First-principles data

Q: What does HSE06 give for Sr2CoSi2O7 (P-421m)?
A: The theoretical energy band gap is 4.5 eV.